We ran r2SCAN+U on Mn3(PO4)2 (Cmce) and found that its net moment is 0.00 μB per atom.